DFT results

- triclinic CuNi9O10 (P-1): r²SCAN+U elastic constant (C45) -7.2 GPa, elastic constant (C46) 10.2 GPa, elastic constant (C56) -9.9 GPa
- orthorhombic IrSr3 (Cmcm): r²SCAN+rVV10 elastic constant (C11) 57.7 GPa, elastic constant (C12) 18.7 GPa, elastic constant (C13) 19.1 GPa, elastic constant (C22) 27.4 GPa, elastic constant (C23) 11.7 GPa, elastic constant (C33) 43.3 GPa
- monoclinic Hg2O4W (C2/c): DFT (r2SCAN) elastic constant (C46) -0.3 GPa
- cubic Mn4Sb12Sr (Im-3): DFT (r2SCAN) elastic constant (C11) 96.0 GPa, elastic constant (C12) 17.1 GPa, elastic constant (C44) 23.8 GPa
- Tl2Cr2O7 (P-1): DFT (r2SCAN) elastic constant (C45) 2.1 GPa, elastic constant (C46) -0.4 GPa, elastic constant (C56) -1.0 GPa
- FePd2Pt (P4/mmm): DFT (r2SCAN) elastic constant (C11) 267 GPa, elastic constant (C12) 180 GPa, elastic constant (C13) 172 GPa, elastic constant (C33) 272 GPa, elastic constant (C44) 102 GPa, elastic constant (C66) 102 GPa
- monoclinic AgCa3Cu (P2_1/m): DFT (r2SCAN) elastic constant (C46) 2.3 GPa
- NiAs-type NiTe (P63/mmc): DFT (r2SCAN) elastic constant (C11) 115 GPa, elastic constant (C12) 38.4 GPa, elastic constant (C13) 21.5 GPa, elastic constant (C33) 96.0 GPa, elastic constant (C44) 28.1 GPa
- tetragonal CrIrO6Zn (P4_2nm): DFT (r2SCAN) elastic constant (C11) 240 GPa, elastic constant (C12) 190 GPa, elastic constant (C13) 155 GPa, elastic constant (C33) 405 GPa, elastic constant (C44) 97.4 GPa, elastic constant (C66) 167 GPa
- Rb2Cr2UO10 (P-1): DFT (r2SCAN) elastic constant (C11) 27.6 GPa, elastic constant (C12) 13.6 GPa, elastic constant (C13) 13.1 GPa, elastic constant (C22) 44.7 GPa, elastic constant (C23) 14.3 GPa, elastic constant (C33) 43.3 GPa
- monoclinic Ba3InPd (C2/m): DFT (r2SCAN) elastic constant (C11) 29.1 GPa, elastic constant (C12) 15.0 GPa, elastic constant (C13) 10.6 GPa, elastic constant (C22) 25.7 GPa, elastic constant (C23) 16.6 GPa, elastic constant (C33) 33.3 GPa
- monoclinic Co4Zr5 (C2/m): DFT (r2SCAN) elastic constant (C46) 10.6 GPa